MgNi6Ge6 (P6/mmm), (10-11)-oriented surface, 3.8 Å film | HISS | theoretical band gap: 0.00 eV